Ag2AuGaF6 (C2/m) | hybrid DFT (HSE06) | computed E_gap: 3.07 eV
RuCu₈ intermetallic (I4/mmm, tetragonal), on the lattice of RuNi8 | hybrid DFT (HSE06) | computed E_gap: 0.00 eV
magnesium zinc indium oxide MgZn₂In₂O₆ (R3m, rhombohedral), -1% biaxial strain in the (11-20) plane | DFT-LDA | computed E_gap: 1.01 eV
C2 Ge1 Si4 Sn5 (Cm, monoclinic), +1% biaxial strain in the (001) plane | HSEsol | computed E_gap: 0.00 eV
Ti₂Ni intermetallic (I4/mmm, tetragonal), on the lattice of Ti2Pd | hybrid DFT (HSE06) | computed E_gap: 0.00 eV
FrCsPb2F6 (Fm-3m) | hybrid DFT (HSE06) | computed E_gap: 3.85 eV
KInC2O6 (R-3), -0.8% biaxial strain in the (0001) plane | HISS | computed E_gap: 6.63 eV
PdSbAs (Pmn21), +1.6% biaxial strain in the (001) plane | HISS | computed E_gap: 0.00 eV
Sc3HfZr2Ir6 (C2/m) | hybrid DFT (HSE06) | computed E_gap: 0.00 eV
Lu1 Na1 Po1 Te1 (P3m1, trigonal), 3 + 3 superlattice | r2SCAN+D3(BJ)-ATM+SOC | computed E_gap: 0.29 eV
C1 Sb1 Zr6 (R3̄, rhombohedral) | vdW-DF-cx | computed E_gap: 0.00 eV
NaLa2TaO6 (P21/c) | hybrid DFT (HSE06) | computed E_gap: 5.70 eV
tin silicide SnSi₅ (I4̄m2, tetragonal) | r2SCANh | computed E_gap: 0.96 eV
titanium tin carbide Ti₂Sn₃C₅ (P3m1, trigonal) | DFT (PBEsol) | computed E_gap: 0.75 eV
Ca₂Cu₂In intermetallic (Immm, orthorhombic) | HSEsol | computed E_gap: 0.00 eV
H2 Sr2 Te1 (I4/mmm, tetragonal) | hybrid DFT (HSE06) | computed E_gap: 2.37 eV